Computed values

Formula; Case; Theory; Remark; log10 of the ratio of the uptake rate on Cu(111) to that on Al2O3 at 150 °C; log10 of the ratio of the uptake rate on Cu(111) to that on Al2O3 at 250 °C; log10 of the ratio of the uptake rate on Cu(111) to that on Al2O3 at 350 °C
clean Cu(111) vs. amorphous Al2O3 with 7.2 OH/nm²; initial uptake of isopropoxodimethylaluminium with no inhibitor, precursor partial pressure 10 Pa; transition-state theory on r²SCAN+rVV10 (no better than guessing on published processes); "this method missed its lab check on sticking probabilities; first steps on ideal surfaces, not a film's selectivity; one patch of a glass that a learned potential made; the slab has a lower form; this approach missed its lab check on selectivity; uptake on Al2O3 may be too high; uptake on Cu(111) may be too high"; 0.0; 0.0; 0.0